Computed values

## TaTiS2Se2, ultrathin sheet
PBEsol results
remark: doubtful
net magnetization: 0.07 μB/atom

## VCu [P4/mmm]
WC results
formation energy: 0.10 eV per atom

## V2MoGe6 [C222]
vdW-DF2 results
formation energy: 0.20 eV per atom

## GeSiC [I-4m2], +3% biaxial strain in the (001) plane, other dimensions held
HSE06 results
theoretical band gap: 0.46 eV